{"formula": "MoV4Ti", "sg": "Cmmm", "xc": "HSE06", "formation energy [eV per atom]": 0.0}
{"formula": "Bi3Rh4PS4", "sg": "R3", "xc": "SCAN+rVV10", "m_h* (harmonic average over directions) [m_0]": 0.401, "median energy of optical excitations [eV]": 2.561}
{"formula": "AgKCl3", "sg": "C2/c", "case": "neutral Ag self-interstitial (Ag_i), 30-atom supercell, referenced to the pure elements", "xc": "vdW-DF", "remark": "doubtful: it includes the strain energy of another functional's geometry", "E_form [eV]": -0.4}
{"formula": "BaMgGa", "sg": "P4/nmm", "xc": "LDA", "average DOS within approximately ±0.4 eV of the Fermi level [states/eV per atom]": 0.767}
{"formula": "Pd2Au", "sg": "C2/c", "case": "(001) surface, 11.6 Å film", "xc": "r²SCAN", "vacuum work function [eV]": 5.4}
{"formula": "ordered Rb0.5Na2.5As (010)", "sg": "Immm", "case": "4.5 Å thick film", "xc": "r2SCAN+D3(BJ)", "electron affinity (EA) [eV]": 2.0}
{"formula": "CuMgNaF6 (11-20)", "sg": "P312", "case": "7.7 Å thick film", "xc": "HSE06", "remark": "doubtful: the run may have ended in a false, metastable or unconverged electronic or spin state", "magnetic moment per atom [μB per atom]": 0.1}
{"formula": "BiSb3Te6", "sg": "P21/m", "xc": "r²SCAN", "electron band mass [m_0]": 0.20}
{"formula": "MoNb3CN2 (100)", "sg": "Immm", "case": "10.9 Å thick film", "xc": "HSE06", "average DOS within approximately ±0.2 eV of the Fermi level [states/eV per atom]": 0.313}
{"formula": "Al2Ga3N2P3", "sg": "Cm", "case": "substitutional C impurity at the N site (C_N) (next to 2 Al and 2 Ga), 1 of 6 replaced", "xc": "HSE06", "calculated largest energy gap near the Fermi level [eV]": 0.694, "calculated gap between the highest occupied and lowest unoccupied levels [eV]": 0.000}
{"formula": "theta-Al2O3", "case": "substitutional P impurity at the Al site (P_Al) (6-fold site), 1 of 12 replaced", "xc": "r²SCAN", "calculated largest energy gap near the Fermi level [eV]": 3.591, "calculated gap between the highest occupied and lowest unoccupied levels [eV]": 3.591, "experiment": "undoped Al2O3 (θ, C2/m): band gap = 7.4 eV"}
{"formula": "PbTi2Ba3O9", "sg": "P-3m1", "case": "neutral Pb self-interstitial (Pb_i), 30-atom supercell, referenced to the pure elements", "xc": "vdW-DF-cx", "remark": "doubtful: it includes the strain energy of another functional's geometry", "E_form [eV]": 6.3}
{"formula": "Ga4N2PAs", "sg": "Cm", "xc": "HSE06", "remark": "doubtful: it includes the strain energy of another functional's geometry", "formation energy [eV per atom]": -0.2}
{"formula": "Sn3ZnZr5", "sg": "P6_3/mcm", "case": "substitutional Au impurity at the Zn site (Au_Zn), 1 of 4 replaced", "xc": "BEEF-vdW", "remark": "doubtful: it includes the strain energy of another functional's geometry", "energy of substitution [eV]": 0.0}
{"formula": "Al6Rh2CoRu3", "sg": "Cmmm", "xc": "PBEsol", "remark": "doubtful: it relaxed to a cell whose proportions differ from the given one's by over 8%", "formation energy [eV per atom]": -0.8}
{"formula": "FeYB", "sg": "P4/nmm", "case": "neutral B vacancy defect (Vac_B), 24-atom host supercell", "xc": "r²SCAN", "average DOS within approximately ±0.4 eV of the Fermi level [states/eV per atom]": 0.737, "near-E_F spin polarization [%]": -20.98, "total spin moment m_s of the cell [μ_B]": 9.845, "largest local magnetic moment (spin contribution) [μ_B]": 1.925}